First-principles data

| Crystal | Space group | Case | Functional | Surface energy [J/m2] |
|---|---|---|---|---|
| orthorhombic YCuHfS4 (011) surface | Imma, #74 | outermost layer half a layer of Y, subsurface Cu | r²SCAN | 0.66 |
| monoclinic SrMgB2O5 (001) surface | P21/c, #14 | outermost layer O, subsurface Sr | r²SCAN | 1.03 |